Computed values

r2SCAN meta-GGA predicts that a silicon-for-phosphorus substitution in Fe$_{2}$P$_{2}$O$_{7}$ (space group C2/m, #12) (site fraction 1/6) (remark: doubtful: the cells may differ in a second way, such as a distortion that only some of them made, so their differences needn't come from the stated change) has a lattice constant a of 6.534 Å, a lattice constant b of 8.407 Å, a lattice constant c of 4.501 Å and a change in volume per atom of -0.222 %.
r2SCAN meta-GGA gives a tantalum-for-hafnium substitution (site 2 of 3) in Hf$_{3}$TiIn (space group Cmcm, #63) (3.33% Ta doping) a lattice constant a of 4.136 Å, a lattice constant b of 22.93 Å, a lattice constant c of 4.404 Å, a mean distance from the doped site to its 12 nearest neighbours of 3.057 Å and a change in volume per atom of -0.504 %.
r2SCAN meta-GGA predicts that an iridium-for-lead substitution in pyrite-type PbO$_{2}$ (space group Pa$\bar{3}$, #205) (site fraction 1/8) has a lattice constant a of 5.334 Å, a mean distance from the doped site to its 6 nearest neighbours of 1.984 Å and a change in volume per atom of -1.873 %.
r2SCAN meta-GGA gives Cd substituting for Ga (site 1 of 2) in In3Ga2AlN6 (space group R3) (1 in 4) a lattice constant a of 5.855 Å, a lattice constant c of 16.52 Å, a mean distance from the doped site to its 4 nearest neighbours of 2.268 Å and a change in volume per atom of 2.689 %.